* CuSe2(010) (Pnnm)/BaTe(100) (Fm-3m) stack: r2SCAN+rVV10 with HSE06 band edges (remark: this method failed a lab check: a barrier's change between two metals on one substrate) electron barrier 1.83 eV, hole barrier 0.210 eV
* InAs(100) with a W overlayer: r2SCAN with HSE06 band edges (remark: this method failed a lab check: a barrier's change between two contacts on one III–V crystal; this method failed a lab check: a barrier's change between two nitrides or other such compounds on Si or Ge) electron barrier -0.415 eV, hole barrier 0.665 eV
* GaN/a-AlNbO4 interface: r2SCAN with hybrid band edges (remark: a learned potential made the glass; this method failed a lab check: barrier for electrons) electron barrier 1.29 eV
* V on Si(001): r2SCAN with HSE06 band edges electron barrier 0.442 eV, hole barrier 0.677 eV; vs measured: V on Si: Schottky barrier for electrons 0.7 eV (n-type)
* MoTe2(001) (P2_1/m)/AlN(11-20) (P6_3mc) stack, fit 3: r2SCAN+rVV10 with HSE06 band edges (remark: this method failed a lab check: a barrier's change between two metals on one substrate) electron barrier 3.62 eV, hole barrier 2.02 eV
* Pt3Ge(101) (I4/mcm)/BeO(0001)A (P6_3mc) stack: r2SCAN+rVV10 with HSE06 band edges (remark: this method failed a lab check: a barrier's change between two metals on one substrate) electron barrier 6.14 eV, hole barrier 3.46 eV
* monolayer ZrNCl on Al(111): r2SCAN+rVV10 with HSE06 band edges (remark: this method failed a lab check: a barrier's change between two contacts, against spectra) electron barrier 0.196 eV, hole barrier 2.69 eV
* TiN(100) (Fm-3m)/Li3As(0001) (P6_3/mmc) stack: r2SCAN+rVV10 with HSE06 band edges (remark: this method failed a lab check: a barrier's change between two metals on one substrate) electron barrier 0.0244 eV, hole barrier 1.06 eV
* Im-3m Na(100) on Pa-3 MgSe2(100): r2SCAN+rVV10 with HSE06 band edges (remark: this method failed a lab check: a barrier's change between two metals on one substrate) electron barrier 1.02 eV, hole barrier 1.64 eV
* SiTe2(01-11) (P-3m1)/AlSb(110) (F-43m) stack: r2SCAN+rVV10 with HSE06 band edges (remark: this method failed a lab check: a barrier's change between two metals on one substrate) electron barrier 1.16 eV, hole barrier 0.398 eV
* Cr3C(010) (Pnma)/AlN(10-10) (P6_3mc) stack: r2SCAN+rVV10 with HSE06 band edges (remark: this method failed a lab check: a barrier's change between two metals on one substrate) electron barrier 2.47 eV, hole barrier 3.17 eV
* VH2(111) (Fm-3m)/K3Sb(0001) (P6_3/mmc) stack: r2SCAN+rVV10 with HSE06 band edges (remark: this method failed a lab check: a barrier's change between two metals on one substrate) electron barrier 0.646 eV, hole barrier 0.223 eV
* MoTe2(001) (P2_1/m)/BaMg2Sb2(0001) (P-3m1) stack, fit 2: r2SCAN+rVV10 with HSE06 band edges (remark: this method failed a lab check: a barrier's change between two metals on one substrate) electron barrier 1.21 eV, hole barrier -0.0477 eV
* Ge(110) with a Ti overlayer: r2SCAN with HSE06 band edges electron barrier 0.526 eV, hole barrier 0.126 eV; vs measured: Ti on Ge: Schottky barrier for electrons 0.56 eV (n-type)
* PdTe2(0001) (P-3m1)/AlSb(110) (F-43m) stack: r2SCAN+rVV10 with HSE06 band edges (remark: this method failed a lab check: a barrier's change between two metals on one substrate) electron barrier 1.04 eV, hole barrier 0.519 eV
* Ccce AuSn4(010) on Fm-3m SrS(100): r2SCAN+rVV10 with HSE06 band edges (remark: this method failed a lab check: a barrier's change between two metals on one substrate) electron barrier 1.57 eV, hole barrier 1.84 eV